[transition-state theory on rev-vdW-DF2//r²SCAN+rVV10] methylated a-SiO₂ slab modeling SiOCH, bearing 2.8 Si-CH₃ groups and 1.4 OH groups per nm², reaction [C4H12NSi]* + Ru(tmm)(CO)3 → [C4H12NSi]Ru(tmm)(CO)2* + CO (Ru(tmm)(CO)3 = tricarbonyl(trimethylenemethane)ruthenium) at a full inhibitor layer of bis(dimethylamino)dimethylsilane (bound by SiMe2(NMe2)2 + H* → SiC4H12N* + C2H7N; 0.7 per nm²), in-plane cell area 1.45 nm², pressure of the gas 10 Pa (remark: not checked against measurements; an unconfirmed saddle; one patch of a glass that a learned potential made; the slab may have a lower form; with estimated vibrations): k_B T² d ln k/dT for the reaction from the adsorbed state at 250 °C = 1.94 eV, log10 of the first-order rate constant for reaction of the adsorbed species, in s⁻¹, at 250 °C = -5.6, log10 k_r (reverse reaction, k_r in s⁻¹) at 250 °C = 5.3, log10 of the reaction probability per surface collision at 250 °C = -19.1
[transition-state theory on optB88-vdW//r²SCAN+rVV10] amorphous Si3N4 with 4.3 NH2 and 4.3 NH per nm², reaction [CO2]H* + RuO4 → [CO2]ORuO2(OH)* at a full inhibitor layer of HCOOH (bound by HCOOH + NH2* → CHO2* + NH3; 4.3 per nm²), less one molecule per cell,, 1.16 nm² cell, gas at 10 Pa (remark: not checked against measurements; its edge-sharing tetrahedra may be unusually reactive; one patch of a glass that a learned potential made; the slab has a lower form; with estimated vibrations): k_B T² d ln k/dT for the reaction from the adsorbed state at 250 °C = 0.65 eV, log10 of the first-order rate constant for reaction of the adsorbed species, in s⁻¹, at 250 °C = 5.6, log10 k_r (reverse reaction, k_r in s⁻¹) at 250 °C = -3.3, log10 of the reaction probability per surface collision at 250 °C = -4.1
[transition-state theory on r²SCAN+rVV10] bare Ru(0001) surface, reaction Mo(MeCp)(CO)2(NO) → Mo(MeCp)(CO)(NO)* + CO* (Mo(MeCp)(CO)2(NO) = dicarbonyl(methylcyclopentadienyl)(nitrosyl)molybdenum), in-plane cell area 1.01 nm², pressure of the gas 10 Pa (remark: this method missed its lab check on sticking probabilities; a structure isn't fully relaxed): k_B T² d ln k/dT for the reaction from the adsorbed state at 250 °C = 0.51 eV, log10 A (s⁻¹), reaction from the adsorbed state, 250 °C = 13.6, log10 of the first-order rate constant for reaction of the adsorbed species, in s⁻¹, at 250 °C = 8.7, log10 k_r (reverse reaction, k_r in s⁻¹) at 250 °C = 3.1, log10 of the reaction probability per surface collision at 250 °C = 0.0
[transition-state theory on rev-vdW-DF2//r²SCAN+rVV10] a-Al₂O₃ slab with 7.2 surface OH per nm², reaction O-H* + InCp → O-In* + CpH (InCp = (cyclopentadienyl)indium), in-plane cell area 1.11 nm², pressure of the gas 10 Pa (remark: this method missed its lab check on sticking probabilities; one patch of a glass that a learned potential made; the adsorbed molecule has a nearly broken bond; the slab has a lower form): k_B T² d ln k/dT for the reaction from the adsorbed state at 250 °C = 0.71 eV, log10 of the first-order rate constant for reaction of the adsorbed species, in s⁻¹, at 250 °C = 6.3
[transition-state theory on optB88-vdW//r²SCAN+rVV10] a-HfO₂ slab with 6.7 surface OH per nm², reaction O-H* + HfCp(NMe2)3 → O-Hf(C5H5)(NMe2)2* + HNMe2 (HfCp(NMe2)3 = (cyclopentadienyl)tris(dimethylamido)hafnium) at a full inhibitor layer of iodoethane (bound by EtI → C2H5* + I*; 1.7 per nm²), in-plane cell area 1.19 nm², pressure of the gas 10 Pa (remark: not checked against measurements; from a constrained structure, not a true saddle; one patch of a glass that a learned potential made; with estimated vibrations): k_B T² d ln k/dT for the reaction from the adsorbed state at 250 °C = 0.75 eV, log10 of the first-order rate constant for reaction of the adsorbed species, in s⁻¹, at 250 °C = 0.9, log10 of the reaction probability per surface collision at 250 °C = -7.0